Simulation summary

[OFR2] TlAlMo2O8 in P-3m1, neutral Mo vacancy, 36-atom cell: calculated HOMO-LUMO gap = 1.053 eV
[DFT-HSE06] InGa6P7 in R3m, gallium-site zinc (Zn_Ga) (site 1 of 6), 1 of 18 replaced: calculated HOMO-LUMO gap = 0.000 eV
[mBEEF] atokite (Pd3Sn), tin-site lutetium (Lu_Sn), dopant: Lu, 25%: calculated HOMO-LUMO gap = 0.000 eV
[r2SCANh] Li2O in Fm-3m, oxygen-site silicon (Si_O), 1 of 16 replaced: calculated HOMO-LUMO gap = 0.000 eV, total magnetization of the cell = 2 Bohr magnetons, maximum local spin moment = 0.520 Bohr magnetons
[MN12-SX] TiSi2-type RuAl2, ruthenium-site strontium (Sr_Ru), 1 of 8 replaced: calculated HOMO-LUMO gap = 0.000 eV, maximum local spin moment = 0.001 Bohr magnetons
[DFT-PBEsol] filled skutterudite ThFe4P12, neutral thorium antisite on the iron site (Th_Fe), 34 atoms per supercell: calculated HOMO-LUMO gap = 0.048 eV
[DFT-HSE06] ordered Sn0.375Ge0.625Se0.375Te0.625 in Pm, tin-site bismuth (Bi_Sn) (site 3 of 3), 1 of 6 replaced: calculated HOMO-LUMO gap = 0.000 eV
[DFT-HSE06] ordered In0.6Ga0.4As0.4Sb0.6 in R3m, arsenic-site nitrogen (N_As) (next to 4 In), 1 of 8 replaced: calculated HOMO-LUMO gap = 0.000 eV
[DFT-PBEsol] ordered In0.8Ga0.2N in R3m: calculated HOMO-LUMO gap = 0.000 eV
[DFT-r2SCAN] Ga5AlAs4Sb2 in P3m1, antimony-site bismuth (Bi_Sb) (next to 4 Ga), 1 of 8 replaced: calculated HOMO-LUMO gap = 0.000 eV
[DSH] ordered In0.625Ga0.125Al0.25As in Pm, neutral aluminum vacancy (V_Al) (site 1 of 2), 32 atoms per supercell (remark: doubtful: the moment doesn't fit the electron count, so bands are partly filled on this k-mesh): calculated HOMO-LUMO gap = 0.000 eV, total magnetization of the cell = 1.75 Bohr magnetons, maximum local spin moment = 0.262 Bohr magnetons
[DFT-HSE06] IrSF, iridium-site lead (Pb_Ir) in a sheet, 1 of 12 replaced (remark: doubtful: differences from other cells or methods may come from unequal k-meshes, smearings or other settings): calculated HOMO-LUMO gap = 0.306 eV
[DFT-HSE06] Si5Ge2Sn3 in Imm2, neutral Ge vacancy (next to 4 Sn), 30-atom cell: calculated HOMO-LUMO gap = 0.000 eV
[r2SCANh] AlAs, aluminum-site copper (Cu_Al), 1 of 16 replaced: calculated HOMO-LUMO gap = 0.000 eV
[DFT-HSE06] Hf6In2S in Fm-3m, indium-site zinc (Zn_In), 1 of 8 replaced: calculated HOMO-LUMO gap = 0.000 eV
[DFT-PBEsol] ordered In0.5Al0.5As0.375Sb0.625 in Cm, neutral native indium interstitial (In_i), 32 atoms per supercell: calculated HOMO-LUMO gap = 0.000 eV
[DFT (LDA)] RbGeVCl6 in P312, neutral native germanium interstitial (Ge_i), 27 atoms per supercell: calculated HOMO-LUMO gap = 0.000 eV
[DFT-r2SCAN] ordered In0.25Al0.75As0.5Sb0.5 in P-4m2, neutral arsenic vacancy (V_As), 32 atoms per supercell: calculated HOMO-LUMO gap = 0.000 eV
[DFT-HSE06] CuBC4N4 in P-43m, F substituting for N, 1 in 16: calculated HOMO-LUMO gap = 2.943 eV
[DFT-HSE06] CsCrVCl6 in P312, neutral chlorine vacancy (Vac_Cl), 27 atoms per supercell: calculated HOMO-LUMO gap = 1.614 eV, total magnetization of the cell = 19 Bohr magnetons, maximum local spin moment = 3.570 Bohr magnetons
[revPBE0] FeBi2HfO6 in P21/c: calculated HOMO-LUMO gap = 3.503 eV, maximum local spin moment = 3.585 Bohr magnetons
[DFT-HSE06] In2NP in P3m1, neutral H interstitial, 36-atom cell: calculated HOMO-LUMO gap = 0.000 eV
[SOGGA] ordered GaP0.625Sb0.375 in R3, neutral phosphorus antisite on the antimony site (P_Sb), 32 atoms per supercell: calculated HOMO-LUMO gap = 0.040 eV
[mBEEF] ordered In0.25Ga0.75P0.375As0.625 in P1, neutral arsenic antisite on the gallium site (As_Ga) (site 4 of 6), 32 atoms per supercell: calculated HOMO-LUMO gap = 0.025 eV
[DFT-r2SCAN] ordered Hg0.625Zn0.375Te in P1, zinc-site cadmium (Cd_Zn) (site 2 of 3), 1 of 6 replaced: calculated HOMO-LUMO gap = 0.143 eV
[HSE12] Sc2VO5 in I-4, Ta substituting for V (4-fold site), 1 in 5: calculated HOMO-LUMO gap = 0.668 eV, total magnetization of the cell = 5 Bohr magnetons, maximum local spin moment = 1.028 Bohr magnetons
[DFT-HSE06] HgZn2S3 in Cm, sulfur-site antimony (Sb_S) (next to 2 Hg and 2 Zn), 1 of 15 replaced: calculated HOMO-LUMO gap = 0.694 eV, total magnetization of the cell = 0.999 Bohr magnetons, maximum local spin moment = 0.345 Bohr magnetons
[HISS+SOC] chalcopyrite MgGeAs2, germanium-site molybdenum (Mo_Ge), 1 of 8 replaced: calculated HOMO-LUMO gap = 1.020 eV
[DFT-HSE06] Ge5Si in P21, neutral germanium vacancy (V_Ge) (site 2 of 5), 24 atoms per supercell: calculated HOMO-LUMO gap = 0.000 eV
[DFT-PBEsol] Rb2CrF5 in P4/mmm, neutral F vacancy (5-fold site), 32-atom cell: calculated HOMO-LUMO gap = 0.411 eV
[B3PW91] ordered Ba0.25Ca0.75Se in P63/mmc, neutral selenium vacancy (V_Se) (next to 3 Ba and 3 Ca), 48 atoms per supercell: calculated HOMO-LUMO gap = 1.046 eV
[r2SCAN+D3(BJ)] In2GaPSb2 in I-4m2: calculated HOMO-LUMO gap = 0.112 eV